TlRbI2Br2 (I4mm, #107) was studied in r2SCAN meta-GGA, where its net magnetization equals 0.00 μB/atom.